| Crystal | Symmetry | System | Method | Remark | Result | expt. |
|---|---|---|---|---|---|---|
| monoclinic CsRbC2N2 | Pc, monoclinic | 2/2 SL | mTASK | - | optical transition energy (median) 14.55 eV | - |
| tetragonal Ta2RhAuCo2Cd2 | P-4m2, tetragonal | 1/1 SL | PBEsol | - | R at 589 nm 55.52 %; refractive index at a wavelength of 589 nm 4.018; extinction coefficient at 589 nm 3.309; refractive index at a wavelength of 193 nm 1.418; extinction coefficient at 193 nm 1.960 | - |
| orthorhombic LaPrFe2Ge6 | Pmn2_1, orthorhombic | 2/2 SL | PBEsol | - | average distance from La to its 17 nearest neighbors 3.269 Å | - |
| tetragonal In2SeS | P4/mmm, tetragonal | 3/3 SL | MACE-MPA-0 (machine-learned potential) | - | volume per atom 24.6 Å³/atom | - |
| Rh2PtTi2Al2 | P21/m | 2 + 2 superlattice | HSE06 | - | ΔHf -1.01 eV atom⁻¹ | - |
| tetragonal Fe2Pt3Ni | P4/mmm, tetragonal | - | HSE06 | doubtful: it includes the strain energy of another functional's geometry | ΔHf -0.46 eV atom⁻¹ | - |
| orthorhombic Mo2RhCu5 | Amm2, orthorhombic | - | LDA | doubtful: it includes the strain energy of another functional's geometry | ΔHf 0.25 eV atom⁻¹ | - |
| cubic LiIrNiGa | F-43m, cubic | - | PBEsol | - | volume per atom 12.0 Å³/atom | - |
| orthorhombic HfWSi | Pnma, orthorhombic | - | r2SCAN | doubtful: two programs disagree under PBEsol | extinction coefficient at 589 nm 2.807; extinction coefficient at 193 nm 2.030 | - |
| Ta2MoFe | P4/mmm | - | PBEsol | - | unit-cell edge length a 3.132 Å; c-axis length 6.170 Å; density 14.09 g cm⁻³; average nearest-neighbor distance 2.687 Å; average distance from Mo to its 8 nearest neighbors 2.725 Å | - |
| tetragonal AgGaSeS | P-4m2, tetragonal | 2/2 SL | HSE06 | - | volume per atom 23.3 Å³/atom | - |
| La2S3 | P21/m | - | GW (G0W0 from r²SCAN) | - | E_onset (α = 10 μm⁻¹) 3.462 eV; R at 589 nm 22.33 %; refractive index at a wavelength of 589 nm 2.792; extinction coefficient at 589 nm 0.011; refractive index at a wavelength of 193 nm 2.663; extinction coefficient at 193 nm 1.756 | La2S3 (phase not stated): refractive index = 2.85 (at 589 nm) |